DFT results

Within TASK, a near-interface O vacancy complexed with 2 H atoms at Al2O3/GaN(0001) (0.8 Å into the amorphous Al2O3 from interface 1, the Ga face, (0001), of GaN against Al2O3) (remark: one site in one model; shallow levels aren't counted) is found to have a lowest-energy charge state with the Fermi level at the GaN valence band edge of 2 e and a most stable defect charge when the Fermi energy is at the bottom of the GaN conduction band of 0.00 e.
Within DFT-HSE06, the oxygen vacancy with an added nitrogen atom near the interface of HfO2 deposited on GaN(0001) (0.8 Å into the amorphous HfO2 from interface 1, the Ga face, (0001), of GaN against HfO2) (remark: one site in one model; shallow levels aren't counted; includes a wider rearrangement of the stack; a more oxidized form may be more stable) is found to have a lowest-energy charge state with the Fermi level at the GaN valence band edge of 3 e and a most stable defect charge when the Fermi energy is at the bottom of the GaN conduction band of -1 e.
missing N atom near the interface of a Si3N4 film on GaN(1-100) (6.3 Å into the GaN from interface 2, at a site bonded to 4 Ga) was studied in HISS (remark: one site in one model; shallow levels aren't counted), where its lowest-energy charge state with the Fermi level at the GaN valence band edge equals 1 e and its most stable defect charge when the Fermi energy is at the bottom of the GaN conduction band equals -1 e.
a Ga vacancy with added 3 H near the interface of pseudomorphic Al0.25Ga0.75N on GaN(0001) (4.2 Å into the Al0.25Ga0.75N from interface 1, the Ga face, (0001), of GaN against Al0.25Ga0.75N) was studied in DFT-HSE06 (remark: one site in one model; shallow levels aren't counted), where its lowest-energy charge state with the Fermi level at the GaN valence band edge equals 1 e and its most stable defect charge when the Fermi energy is at the bottom of the GaN conduction band equals 0.00 e.